Relaxed structures from a DFT study of these cases:
- an N vacancy with added F near the interface of Si3N4 on the polar faces of GaN
- an N vacancy near the interface of Si3N4 on the polar faces of GaN

They can include metastable forms and reference structures, such as a clean host or a free molecule. Learned potentials proposed many of the starting structures, and made any amorphous part.

A periodic cell (FGa75H21N145Si50, charge +2), relaxed in HSE06:
292
Lattice="11.4786 0 0 -0.4415 11.4701 0 -0.2932 -0.2245 23.9293" pbc="T T T"
H 7.255 10.277 0.033
N 10.163 1.233 0.449
N 0.032 6.633 0.541
N 9.184 4.409 0.691
N 6.996 1.966 0.82
N 3.843 2.717 0.84
N 0.764 3.57 0.837
N 6.133 4.983 0.768
N 2.169 8.86 0.843
N 10.54 9.636 0.798
N 4.305 11.091 0.781
N 1.688 0.433 0.855
N 3.059 5.78 0.887
N 8.308 7.357 0.941
N 5.27 8.08 0.91
N 7.421 10.399 1.019
Ga 8.74 2.502 1.259
Ga 9.233 10.97 1.328
Ga 0.408 1.681 1.36
Ga 5.694 3.174 1.415
Ga 10.953 4.876 1.422
Ga 4.755 6.265 1.426
Ga 1.784 7.033 1.371
Ga 10.135 7.843 1.361
Ga 0.842 10.185 1.397
Ga 6.535 0.269 1.452
Ga 3.375 0.904 1.455
Ga 2.586 4.087 1.467
Ga 7.846 5.563 1.469
Ga 3.92 9.338 1.499
Ga 7.002 8.612 1.578
N 0.356 1.741 3.336
N 8.8 2.506 3.276
N 10.966 4.833 3.345
N 10.104 7.844 3.325
N 9.22 10.934 3.31
N 6.536 0.189 3.406
N 3.476 0.946 3.405
N 5.655 3.262 3.375
N 2.57 4 3.407
N 7.876 5.55 3.391
N 4.818 6.316 3.399
N 1.688 7.089 3.358
N 3.912 9.361 3.419
N 0.813 10.121 3.371
N 7.006 8.608 3.482
Ga 7.013 1.992 3.947
Ga 1.683 0.45 3.979
Ga 10.094 1.235 3.986
Ga 3.9 2.732 4.021
Ga 0.804 3.507 3.99
Ga 9.21 4.268 3.986
Ga 6.105 5.028 4.027
Ga 3.022 5.804 3.974
Ga -0.053 6.602 4.022
Ga 8.353 7.332 4.03
Ga 2.123 8.86 4.019
Ga 10.531 9.642 3.983
Ga 7.456 10.422 4.015
Ga 5.232 8.084 4.066
Ga 4.344 11.156 4.052
N 7.006 1.977 5.922
N 0.809 3.505 5.949
N 9.21 4.274 5.949
N 3.017 5.801 5.943
N 1.687 0.452 5.957
N 10.095 1.216 5.952
N 3.898 2.738 5.973
N 6.12 5.029 5.978
N -0.072 6.584 5.978
N 8.343 7.338 5.984
N 5.232 8.095 6.009
N 2.131 8.871 5.971
N 10.527 9.634 5.954
N 7.452 10.401 5.977
N 4.341 11.156 5.999
Ga 6.555 0.204 6.586
Ga 3.444 0.961 6.609
Ga 0.382 1.726 6.609
Ga 8.76 2.479 6.564
Ga 5.67 3.229 6.569
Ga 2.576 4.019 6.586
Ga 10.986 4.782 6.575
Ga 7.884 5.552 6.578
Ga 4.775 6.295 6.582
Ga 1.714 7.083 6.584
Ga 10.097 7.871 6.619
Ga 7.007 8.615 6.594
Ga 3.891 9.371 6.603
Ga 0.813 10.148 6.608
Ga 9.217 10.908 6.598
N 8.755 2.474 8.52
N 5.66 3.216 8.523
N 11.003 4.781 8.531
N 4.773 6.284 8.533
N 1.717 7.085 8.533
N 3.886 9.353 8.549
N 6.543 0.186 8.556
N 3.444 0.957 8.571
N 0.391 1.72 8.59
N 2.578 4.013 8.552
N 7.88 5.567 8.555
N 10.091 7.891 8.611
N 7.005 8.607 8.578
N 0.819 10.143 8.588
N 9.215 10.902 8.565
Ga 9.227 4.263 9.075
Ga 6.088 4.996 9.104
Ga -0.041 6.58 9.12
Ga 5.21 8.07 9.117
Ga 10.092 1.218 9.174
Ga 6.989 1.972 9.166
Ga 3.891 2.739 9.197
Ga 0.839 3.501 9.225
Ga 3.005 5.791 9.189
Ga 8.332 7.345 9.168
Ga 2.13 8.854 9.213
Ga 7.445 10.41 9.167
Ga 4.314 11.136 9.163
Ga 1.71 0.438 9.27
Ga 10.553 9.693 9.263
N 9.236 4.274 10.997
N -0.036 6.608 11.047
N 10.077 1.217 11.118
N 6.991 1.962 11.144
N 6.078 4.945 11.052
N 3.003 5.791 11.144
N 5.208 8.032 11.061
N 7.431 10.418 11.145
N 4.277 11.081 11.109
N 3.881 2.742 11.161
N 0.83 3.517 11.23
N 2.134 8.823 11.183
N 1.727 0.427 11.262
N 8.338 7.36 11.3
N 10.576 9.766 11.311
Ga 10.97 4.845 11.636
Ga 7.829 5.417 11.553
Ga 6.465 0.172 11.701
Ga 8.786 2.514 11.675
Ga 4.787 6.234 11.702
Ga 10.236 7.938 11.682
Ga 6.889 8.674 11.652
Ga 3.909 9.279 11.743
Ga 0.356 1.704 11.841
Ga 5.64 3.188 11.761
Ga 1.692 7.037 11.822
Ga 3.494 0.958 11.85
Ga 2.599 4.039 11.914
Ga 9.135 10.997 11.862
Ga 0.954 10.123 12.008
Si 8.339 7.255 13.306
H 3.805 1.122 13.444
H 0.206 1.511 13.385
N 6.103 -0.013 13.537
N 8.99 2.907 13.522
N 8.022 5.614 13.466
N 10.778 5.195 13.576
N 5.026 6.071 13.6
N 9.93 7.77 13.598
N 6.969 8.244 13.559
N 1.355 7.144 13.745
N 2.932 4.281 13.794
N 4.064 8.649 13.753
N 9.036 -0.018 13.934
N 5.563 3.12 13.857
H -0.034 4.535 14.009
Si 9.152 4.526 14.03
N 1.574 9.816 13.967
H 6.53 3.377 14.078
H 4.266 9.587 14.129
Si 5.502 7.572 14.19
Si -0.263 6.825 14.251
Si 4.538 4.624 14.354
H 0.438 2.66 14.456
Si 2.376 8.331 14.485
H 9.323 10.954 14.489
Si 5.58 1.326 14.554
Si 6.963 11.205 14.596
Si 8.849 1.704 14.704
N 0.537 3.404 15.15
N 7.256 1.38 15.251
Si 2.164 3.907 15.265
Si 0.909 10.603 15.262
N 1.518 0.812 15.505
N 9.187 4.332 15.703
N 10.69 10.637 15.716
N 3.362 2.746 15.839
N 4.657 0.465 15.894
N 10.092 1.834 15.914
N 5.765 7.623 15.915
N 6.607 10.203 15.914
N -0.416 6.81 16.012
N 4.689 4.837 16.081
F 8.562 8.105 16.073
Si 10.591 3.462 16.158
N 2.827 8.031 16.167
Si -0.097 0.815 16.286
Si 3.02 1.184 16.277
H 9.024 5.121 16.311
N 1.931 5.255 16.402
Si 6.951 8.677 16.501
Si 4.395 7.907 16.899
N 1.335 10.044 16.9
Si 5.268 10.901 16.928
Si 4.528 3.344 16.978
H 6.42 2.066 17.065
Si 9.995 7.616 17.063
Si 3.433 5.393 17.202
Si 0.484 5.722 17.169
Si -0.299 10.25 17.343
N 4.283 9.564 17.506
N 11.031 4.226 17.599
Si 2.543 9.162 17.608
N 5.682 2.357 17.709
H 6.808 6.072 17.846
N 2.604 1.359 17.921
N -0.118 0.352 18.021
N 10.366 8.971 17.998
N 9.381 6.471 18.105
N 4.07 6.695 18.096
N 6.843 0.133 18.176
N 3.494 4.006 18.196
N 7.108 8.785 18.169
H 2.098 0.607 18.36
N 0.568 6.758 18.575
H 8.706 2.145 18.739
Si 7.911 6.005 18.818
Si 2.689 2.727 18.94
Si 7.375 10.395 18.905
N 9.643 2.217 19.12
Si 10.05 3.89 19.054
Si 5.879 1.297 19.159
N 8.357 4.446 19.34
N 2.104 8.852 19.331
Si 10.377 0.709 19.439
Si 10.564 6.505 19.428
N 8.989 10.695 19.508
Si 6.502 8.138 19.75
Si 10.116 9.33 19.709
Si 4.281 6.276 19.825
N 4.978 -0.076 19.946
Si 1.598 7.271 19.935
N 1.325 3.033 19.97
N 3.861 2.278 20.088
N 10.937 4.964 20.074
N 5.43 4.909 20.171
N 2.556 5.864 20.244
N 7.497 6.871 20.261
N 9.887 7.787 20.331
N 4.892 7.934 20.263
N 6.648 9.765 20.325
N 6.413 2.488 20.362
Si 7.118 4.051 20.449
N 2.147 0.326 20.496
Si 1.14 4.653 20.621
N -0.017 9.9 20.644
Si 1.73 10.071 20.591
Si 3.782 0.729 20.802
Si 4.907 3.368 20.761
Si 4.78 9.751 20.81
N 10.999 0.946 21.143
Si 1.142 1.606 21.06
H -0.357 10.728 21.149
N 0.688 7.352 21.531
Si 8.69 7.379 21.495
H 0.161 8.224 21.506
N 3.144 9.892 21.672
Si 7.261 10.109 21.932
N 8.37 0.291 22.153
N 7.366 4.31 22.178
N 0.777 4.831 22.321
N 8.2 8.756 22.325
N 4.517 3.636 22.41
N 9.547 6.028 22.359
N 5.53 10.155 22.401
H 7.57 0.836 22.489
N 4.08 0.942 22.472
Si 9.808 1.263 22.523
N 1.683 2.307 22.539
N 10.124 3.037 22.527
H 5.49 6.119 22.565
Si -0.165 6.232 22.655
Si 8.97 4.396 22.85
Si 0.382 3.353 23.048
Si 5.785 4.724 22.95
Si 4.056 10.835 22.967
Si 3.432 2.407 23.053
H 10.179 9.398 23.709
H 5.019 7.906 23.822
H 1.934 8.639 23.753
H 7.958 7.286 23.862

A periodic cell (FGa75H21N145Si50), relaxed in HSE06:
292
Lattice="11.4786 0 0 -0.4415 11.4701 0 -0.2932 -0.2245 23.9293" pbc="T T T"
H 7.228 10.289 0.036
N 10.162 1.251 0.448
N 0.027 6.645 0.542
N 9.178 4.421 0.689
N 6.992 1.977 0.817
N 3.834 2.733 0.842
N 0.761 3.586 0.829
N 6.13 4.997 0.771
N 2.165 8.871 0.832
N 10.537 9.648 0.788
N 4.295 11.111 0.787
N 1.684 0.447 0.853
N 3.054 5.791 0.88
N 8.302 7.368 0.937
N 5.263 8.094 0.902
N 7.413 10.412 1.018
Ga 8.738 2.512 1.252
Ga 9.229 10.983 1.313
Ga 0.404 1.697 1.354
Ga 5.688 3.186 1.407
Ga 10.948 4.889 1.413
Ga 4.749 6.275 1.419
Ga 1.779 7.044 1.362
Ga 10.132 7.852 1.351
Ga 0.839 10.196 1.388
Ga 6.526 0.282 1.45
Ga 3.37 0.92 1.456
Ga 2.579 4.1 1.465
Ga 7.843 5.573 1.465
Ga 3.913 9.353 1.491
Ga 6.997 8.623 1.569
N 0.356 1.744 3.333
N 8.798 2.504 3.269
N 10.967 4.834 3.335
N 1.69 7.094 3.349
N 10.105 7.847 3.312
N 9.219 10.937 3.294
N 6.531 0.194 3.401
N 3.473 0.95 3.406
N 5.651 3.262 3.368
N 2.568 4.004 3.405
N 7.874 5.55 3.384
N 4.813 6.319 3.388
N 3.907 9.367 3.411
N 0.814 10.124 3.361
N 7.001 8.612 3.47
Ga 7.011 1.994 3.947
Ga 1.682 0.451 3.983
Ga 10.094 1.233 3.983
Ga 3.897 2.735 4.024
Ga 0.803 3.509 3.991
Ga 9.212 4.266 3.976
Ga 6.099 5.029 4.017
Ga 3.02 5.808 3.976
Ga -0.051 6.603 4.01
Ga 8.351 7.334 4.017
Ga 2.121 8.863 4.021
Ga 10.531 9.647 3.972
Ga 7.456 10.428 4.005
Ga 5.225 8.086 4.056
Ga 4.342 11.158 4.056
N 10.099 1.203 5.946
N 7.006 1.97 5.918
N 0.815 3.496 5.944
N 9.219 4.259 5.928
N 3.017 5.795 5.941
N 10.532 9.633 5.931
N 1.691 0.442 5.958
N 3.898 2.729 5.973
N 6.111 5.02 5.958
N -0.062 6.574 5.954
N 8.344 7.332 5.958
N 5.224 8.088 5.989
N 2.131 8.864 5.971
N 7.456 10.402 5.956
N 4.344 11.147 5.999
Ga 7.884 5.536 6.55
Ga 6.561 0.193 6.596
Ga 3.447 0.952 6.62
Ga 0.384 1.718 6.612
Ga 8.764 2.467 6.561
Ga 5.672 3.223 6.574
Ga 2.58 4.013 6.597
Ga 10.991 4.778 6.57
Ga 4.777 6.291 6.586
Ga 1.714 7.074 6.595
Ga 10.108 7.864 6.592
Ga 7.001 8.614 6.569
Ga 3.893 9.36 6.615
Ga 0.81 10.137 6.619
Ga 9.218 10.891 6.604
N 8.763 2.446 8.508
N 5.665 3.199 8.521
N 11.015 4.771 8.516
N 7.881 5.53 8.489
N 4.778 6.274 8.53
N 1.719 7.068 8.539
N 10.116 7.879 8.541
N 6.994 8.605 8.513
N 6.552 0.165 8.559
N 3.451 0.941 8.577
N 0.398 1.704 8.582
N 2.586 4.001 8.557
N 3.892 9.336 8.556
N 0.817 10.121 8.593
N 9.219 10.869 8.565
Ga 9.232 4.248 9.055
Ga 6.103 4.985 9.107
Ga -0.051 6.577 9.136
Ga 8.338 7.333 9.085
Ga 5.233 8.058 9.137
Ga 10.1 1.186 9.171
Ga 6.994 1.951 9.172
Ga 3.899 2.725 9.215
Ga 0.843 3.488 9.229
Ga 3.013 5.782 9.209
Ga 2.136 8.836 9.23
Ga 7.447 10.37 9.191
Ga 4.324 11.117 9.183
Ga 1.711 0.416 9.277
Ga 10.551 9.646 9.288
N 9.252 4.245 10.96
N 6.102 4.939 11.045
N 8.342 7.327 10.999
N 10.091 1.173 11.105
N 6.998 1.929 11.144
N -0.064 6.608 11.062
N 5.25 8.014 11.076
N 4.291 11.06 11.122
N 3.897 2.726 11.173
N 0.842 3.495 11.226
N 3.007 5.786 11.161
N 2.152 8.802 11.193
N 7.437 10.352 11.17
N 1.725 0.39 11.251
N 10.561 9.689 11.336
Ga 7.885 5.499 11.493
Ga 8.802 2.491 11.64
Ga 10.974 4.83 11.63
Ga 6.485 0.126 11.726
Ga 4.811 6.224 11.721
Ga 10.072 7.853 11.735
Ga 7.003 8.536 11.69
Ga 0.363 1.676 11.839
Ga 5.668 3.188 11.764
Ga 1.665 7.027 11.843
Ga 3.94 9.247 11.757
Ga 3.491 0.93 11.866
Ga 2.609 4.027 11.926
Ga 9.142 10.953 11.872
Ga 0.941 10.078 12.017
N 8.065 5.491 13.346
H 3.718 1.076 13.442
H 0.256 1.483 13.385
N 9.089 2.818 13.474
N 6.14 0.005 13.57
N 10.812 5.168 13.576
N 5.029 6.077 13.627
N 9.858 7.701 13.645
N 7.005 8.143 13.581
N 2.929 4.285 13.807
N 1.342 7.148 13.768
N 4.076 8.648 13.759
N 5.576 3.124 13.884
Si 8.293 7.069 13.919
N 9.071 -0.054 13.95
Si 9.194 4.436 13.969
H 0.012 4.52 13.998
N 1.589 9.81 13.979
H 6.538 3.416 14.089
H 4.265 9.585 14.14
Si 5.51 7.578 14.248
Si -0.282 6.826 14.295
Si 4.531 4.635 14.373
H 0.481 2.632 14.492
Si 2.388 8.324 14.502
H 9.351 10.908 14.505
Si 5.666 1.347 14.603
Si 7.004 11.191 14.635
Si 8.915 1.674 14.703
N 0.559 3.387 15.176
N 7.322 1.392 15.27
Si 2.161 3.94 15.291
Si 0.941 10.592 15.286
N 1.561 0.801 15.529
F 8.152 6.61 15.487
N 9.185 4.228 15.646
N 10.725 10.629 15.737
N 4.709 0.501 15.92
N 10.139 1.807 15.93
N 3.366 2.779 15.864
N 5.825 7.712 15.947
N 10.975 6.892 16.032
N 6.677 10.209 15.962
N 4.661 4.883 16.098
Si 10.607 3.449 16.166
H 8.962 5.02 16.225
N 2.884 8.047 16.177
Si -0.053 0.799 16.312
Si 3.057 1.207 16.292
N 1.886 5.305 16.408
Si 7.239 8.656 16.513
Si 9.655 7.786 16.933
Si 4.473 7.962 16.919
N 1.358 10.036 16.922
Si 5.323 10.89 16.938
Si 4.512 3.398 17.007
H 6.406 2.118 17.084
Si 0.41 5.829 17.144
Si 3.394 5.46 17.206
Si -0.282 10.222 17.366
N 4.296 9.603 17.542
N 10.992 4.283 17.584
Si 2.573 9.163 17.624
N 5.674 2.409 17.734
N 2.624 1.392 17.936
H 6.746 6.117 17.905
N -0.09 0.347 18.043
N 10.371 8.972 18.036
N 9.326 6.543 18.088
N 4.07 6.741 18.113
N 6.862 0.169 18.2
N 3.464 4.062 18.209
N 7.073 8.825 18.224
H 2.121 0.635 18.372
N 0.575 6.793 18.59
H 8.741 2.163 18.671
Si 7.892 6.049 18.825
Si 2.663 2.774 18.945
Si 7.374 10.415 18.933
Si 10.031 3.942 19.038
N 9.653 2.251 19.109
Si 5.9 1.321 19.162
N 8.329 4.474 19.332
Si 10.38 0.735 19.431
Si 10.525 6.588 19.359
N 2.113 8.877 19.354
N 8.983 10.734 19.538
Si 10.116 9.36 19.707
Si 4.264 6.319 19.834
Si 6.497 8.171 19.769
Si 1.58 7.299 19.942
N 4.976 -0.023 19.964
N 1.276 3.067 19.956
N 3.795 2.343 20.14
N 10.898 5.036 20.057
N 5.413 4.944 20.193
N 2.546 5.898 20.262
N 7.48 6.894 20.297
N 4.886 7.968 20.296
N 6.384 2.522 20.373
Si 7.096 4.088 20.444
N 9.88 7.825 20.353
N 6.634 9.805 20.36
N 2.141 0.355 20.505
Si 1.094 4.699 20.593
Si 1.725 10.097 20.598
N -0.017 9.926 20.667
Si 3.77 0.776 20.806
Si 4.884 3.406 20.771
Si 4.779 9.784 20.824
N 10.993 0.979 21.146
Si 1.133 1.64 21.05
H -0.357 10.753 21.17
Si 8.681 7.41 21.499
H 0.157 8.26 21.53
N 0.689 7.391 21.563
N 3.14 9.925 21.686
Si 7.257 10.136 21.952
N 8.364 0.32 22.172
N 7.358 4.331 22.181
N 0.753 4.855 22.306
N 4.512 3.666 22.429
N 9.533 6.055 22.377
N 8.192 8.782 22.354
N 5.524 10.188 22.428
H 7.569 0.862 22.525
N 4.07 0.972 22.482
Si 9.807 1.289 22.512
N 1.676 2.338 22.534
N 10.115 3.061 22.53
H 5.49 6.147 22.584
Si -0.179 6.261 22.643
Si 8.963 4.422 22.845
Si 0.374 3.381 23.037
Si 5.784 4.747 22.951
Si 4.045 10.864 22.969
Si 3.422 2.437 23.05
H 1.928 8.646 23.742
H 10.171 9.406 23.699
H 5.011 7.92 23.814
H 7.954 7.298 23.858

A periodic cell (FGa75H21N145Si50, charge +1, net moment 1 μB), relaxed in HSE06:
292
Lattice="11.4786 0 0 -0.4415 11.4701 0 -0.2932 -0.2245 23.9293" pbc="T T T"
H 7.253 10.276 0.026
N 10.165 1.231 0.439
N 0.033 6.633 0.533
N 9.184 4.409 0.683
N 1.69 0.431 0.843
N 6.996 1.964 0.806
N 3.843 2.716 0.835
N 0.764 3.569 0.831
N 6.134 4.981 0.763
N 2.17 8.859 0.835
N 10.541 9.635 0.789
N 4.305 11.09 0.777
N 3.061 5.779 0.874
N 8.307 7.357 0.933
N 5.27 8.079 0.902
N 7.421 10.398 1.012
Ga 8.739 2.5 1.258
Ga 9.235 10.969 1.324
Ga 0.409 1.679 1.358
Ga 5.696 3.172 1.413
Ga 10.952 4.875 1.42
Ga 4.755 6.263 1.425
Ga 1.786 7.031 1.367
Ga 10.137 7.842 1.359
Ga 0.843 10.184 1.394
Ga 6.536 0.269 1.451
Ga 3.374 0.903 1.454
Ga 2.586 4.088 1.465
Ga 7.848 5.563 1.466
Ga 3.92 9.337 1.496
Ga 7.001 8.612 1.575
N 0.358 1.74 3.329
N 8.799 2.506 3.268
N 10.967 4.832 3.339
N 1.691 7.088 3.35
N 10.105 7.844 3.318
N 9.221 10.934 3.302
N 6.537 0.19 3.401
N 3.477 0.946 3.4
N 5.656 3.261 3.369
N 2.571 4 3.402
N 7.877 5.55 3.385
N 4.818 6.315 3.394
N 3.913 9.361 3.413
N 0.815 10.121 3.364
N 7.006 8.608 3.475
Ga 1.684 0.449 3.981
Ga 10.095 1.235 3.983
Ga 7.015 1.992 3.95
Ga 3.901 2.732 4.021
Ga 0.804 3.506 3.991
Ga 9.211 4.267 3.986
Ga 6.107 5.028 4.026
Ga 3.023 5.804 3.976
Ga -0.051 6.601 4.018
Ga 8.354 7.332 4.028
Ga 2.124 8.86 4.018
Ga 10.532 9.642 3.982
Ga 7.458 10.423 4.014
Ga 5.232 8.083 4.065
Ga 4.345 11.156 4.052
N 10.097 1.217 5.946
N 7.008 1.978 5.921
N 0.813 3.505 5.947
N 9.213 4.274 5.945
N 3.019 5.801 5.942
N 10.53 9.634 5.948
N 1.69 0.453 5.954
N 3.901 2.738 5.971
N 6.122 5.03 5.976
N -0.067 6.583 5.97
N 8.343 7.338 5.978
N 5.234 8.095 6.005
N 2.134 8.87 5.967
N 7.454 10.402 5.972
N 4.343 11.156 5.996
Ga 6.558 0.204 6.588
Ga 3.445 0.961 6.611
Ga 0.383 1.726 6.611
Ga 8.763 2.479 6.565
Ga 5.673 3.23 6.573
Ga 2.578 4.019 6.59
Ga 10.988 4.782 6.576
Ga 7.888 5.553 6.58
Ga 4.777 6.297 6.584
Ga 1.715 7.083 6.585
Ga 10.099 7.868 6.616
Ga 7.01 8.615 6.595
Ga 3.893 9.371 6.605
Ga 0.815 10.148 6.61
Ga 9.22 10.908 6.598
N 8.757 2.476 8.521
N 5.661 3.219 8.526
N 11.005 4.782 8.532
N 4.774 6.288 8.534
N 1.719 7.087 8.534
N 6.545 0.189 8.556
N 3.447 0.96 8.574
N 0.394 1.721 8.591
N 2.58 4.014 8.556
N 7.882 5.567 8.556
N 10.094 7.888 8.604
N 7.007 8.609 8.577
N 3.889 9.355 8.552
N 0.825 10.147 8.588
N 9.218 10.904 8.563
Ga 9.23 4.263 9.078
Ga 6.091 5 9.107
Ga -0.04 6.582 9.121
Ga 5.213 8.074 9.122
Ga 10.095 1.219 9.178
Ga 6.992 1.973 9.17
Ga 3.894 2.741 9.201
Ga 0.84 3.502 9.228
Ga 3.007 5.793 9.192
Ga 8.335 7.347 9.168
Ga 2.131 8.856 9.218
Ga 7.45 10.411 9.169
Ga 4.319 11.138 9.164
Ga 1.712 0.442 9.276
Ga 10.557 9.69 9.263
N 9.239 4.275 11.002
N 10.081 1.219 11.123
N 6.08 4.951 11.054
N 3.006 5.793 11.149
N -0.032 6.607 11.052
N 5.213 8.036 11.068
N 7.437 10.421 11.146
N 4.28 11.086 11.115
N 6.994 1.964 11.151
N 3.887 2.747 11.172
N 0.833 3.519 11.235
N 2.14 8.825 11.19
N 1.738 0.436 11.284
N 8.341 7.362 11.316
N 10.587 9.768 11.31
Ga 10.973 4.846 11.637
Ga 7.832 5.42 11.554
Ga 6.475 0.17 11.702
Ga 8.789 2.514 11.681
Ga 4.79 6.239 11.703
Ga 10.241 7.944 11.682
Ga 6.894 8.681 11.659
Ga 3.913 9.281 11.749
Ga 3.509 0.964 11.84
Ga 0.356 1.708 11.848
Ga 5.65 3.198 11.767
Ga 1.693 7.041 11.824
Ga 2.598 4.044 11.916
Ga 9.147 10.993 11.867
Ga 0.954 10.125 12.016
Si 8.342 7.258 13.302
H 0.199 1.539 13.394
N 6.095 -0.039 13.533
H 3.924 1.173 13.483
N 8.985 2.909 13.533
N 8.021 5.616 13.47
N 10.778 5.195 13.582
N 5.022 6.075 13.604
N 9.933 7.769 13.602
N 6.971 8.244 13.57
N 2.93 4.277 13.8
N 1.359 7.143 13.753
N 4.065 8.645 13.768
N 5.561 3.134 13.852
N 9.017 -0.002 13.965
H -0.034 4.534 14.011
Si 9.149 4.528 14.033
N 1.588 9.815 13.986
H 6.526 3.372 14.093
H 4.268 9.587 14.135
Si 5.504 7.572 14.193
Si -0.261 6.826 14.251
Si 4.54 4.624 14.351
Si 5.509 1.309 14.51
H 0.431 2.661 14.455
Si 2.38 8.329 14.494
H 9.306 10.962 14.503
Si 6.944 11.219 14.607
Si 8.821 1.707 14.716
N 7.215 1.39 15.242
N 0.535 3.398 15.159
Si 2.162 3.902 15.268
Si 0.909 10.601 15.27
N 1.509 0.811 15.508
N 9.185 4.336 15.708
N 10.689 10.632 15.725
N 3.357 2.736 15.842
N 4.634 0.444 15.898
N 10.076 1.835 15.926
N 5.764 7.617 15.923
N 6.594 10.204 15.92
N -0.414 6.811 16.016
N 4.687 4.831 16.081
F 8.565 8.113 16.075
Si 10.586 3.461 16.16
N 2.825 8.025 16.18
Si -0.109 0.815 16.284
Si 3.01 1.175 16.282
H 9.028 5.129 16.311
N 1.931 5.249 16.408
Si 6.947 8.678 16.499
Si 4.394 7.902 16.906
N 1.337 10.05 16.913
Si 5.256 10.897 16.927
H 6.397 2.04 17.04
Si 4.526 3.336 16.973
Si 9.993 7.62 17.061
Si 3.435 5.387 17.202
Si 0.482 5.722 17.169
Si -0.298 10.252 17.349
N 4.283 9.556 17.519
N 11.028 4.227 17.6
Si 2.542 9.159 17.612
N 5.678 2.344 17.701
H 6.807 6.073 17.844
N 2.595 1.357 17.926
N -0.124 0.354 18.024
N 10.369 8.971 18.003
N 9.38 6.476 18.105
N 4.072 6.687 18.1
N 6.843 0.129 18.174
N 3.496 4.001 18.196
N 7.11 8.782 18.169
H 2.084 0.609 18.365
N 0.569 6.755 18.577
H 8.718 2.143 18.701
Si 7.911 6.007 18.816
Si 2.684 2.726 18.938
Si 7.374 10.392 18.903
N 9.637 2.217 19.123
Si 10.047 3.89 19.053
Si 5.884 1.293 19.151
N 8.354 4.446 19.335
N 2.103 8.848 19.335
Si 10.374 0.71 19.439
Si 10.563 6.506 19.427
N 8.986 10.693 19.51
Si 6.501 8.136 19.748
Si 10.115 9.329 19.711
Si 4.28 6.273 19.824
N 4.976 -0.073 19.942
Si 1.597 7.267 19.936
N 1.316 3.032 19.965
N 3.848 2.282 20.095
N 10.933 4.964 20.074
N 5.429 4.907 20.168
N 2.556 5.86 20.245
N 7.496 6.87 20.26
N 9.886 7.787 20.331
N 4.891 7.931 20.264
N 6.644 9.764 20.322
N 6.408 2.487 20.354
Si 7.115 4.05 20.444
N 2.145 0.323 20.496
Si 1.136 4.651 20.619
N -0.018 9.899 20.648
Si 1.728 10.069 20.592
Si 3.779 0.73 20.8
Si 4.903 3.367 20.757
Si 4.779 9.752 20.807
N 10.998 0.945 21.138
Si 1.139 1.605 21.056
H -0.358 10.729 21.151
N 0.688 7.349 21.528
Si 8.689 7.378 21.493
H 0.163 8.222 21.505
N 3.143 9.891 21.67
Si 7.259 10.11 21.929
N 8.368 0.292 22.148
N 7.365 4.307 22.172
N 0.774 4.829 22.317
N 8.197 8.757 22.319
N 4.518 3.634 22.407
N 9.546 6.027 22.355
N 5.528 10.156 22.396
H 7.571 0.834 22.499
N 4.079 0.941 22.468
Si 9.809 1.262 22.522
N 1.683 2.308 22.532
N 10.124 3.036 22.52
H 5.49 6.114 22.558
Si -0.166 6.231 22.654
Si 8.97 4.394 22.845
Si 5.786 4.72 22.948
Si 3.431 2.407 23.05
Si 0.381 3.352 23.045
Si 4.055 10.835 22.966
H 1.936 8.638 23.745
H 10.182 9.397 23.7
H 5.018 7.903 23.815
H 7.956 7.285 23.855
